Calculated properties

When NaSbSe2 (R-3m, No. 166) is calculated with r2SCAN+rVV10, averaged at 300 K, the mean hole mass is 0.83 mₑ.